According to dielectric-dependent r²SCAN hybrid on r²SCAN geometries, Ni_i at the Frank partial (vacancy type) in Si (space group Fd-3m) (Burgers vector 1/3⟨111⟩, line along ⟨110⟩, fault plane (111), core structure: 5/7 ring, with every atom fourfold, one defect per 15.4 Å of line) (remark: the same calculation in r2SCAN missed its lab check) has a binding energy to the dislocation (positive if they attract, charge 0) of 0.68 eV.

At the HSE06 on r²SCAN geometries level, Mo on Si's site at the Si core of the basal 30° Shockley partial in SiC (space group P63mc) (4H polytype, Burgers vector 1/3⟨1-100⟩, line along ⟨11-20⟩, glide plane (0001), core structure: glide set, with its core atoms paired along the line, one defect per 12.3 Å of line) (remark: the same calculation in r2SCAN missed its lab check in Si) shows a binding energy to the dislocation (positive if they attract, charge 0) of 0.71 eV and a binding energy to the dislocation (positive if they attract, charge +1) of 0.79 eV.

According to HSE06 on r²SCAN geometries, Zn on Ga's site at the Ga core of the perfect 60° dislocation in GaAs (space group F-43m) (Burgers vector 1/2⟨110⟩, line along ⟨110⟩, glide plane (111), core structure: glide set, with a 5/7 ring and a single period, one defect per 16.0 Å of line) (remark: the same calculation in r2SCAN missed its lab check in Si; includes the potential of a charged line, which depends on the cell) has a binding energy to the dislocation (positive if they attract, Fermi level 0.17 eV above the valence band) of 0.37 eV and a binding energy to the dislocation (positive if they attract, Fermi level 1.08 eV above the valence band) of 0.37 eV.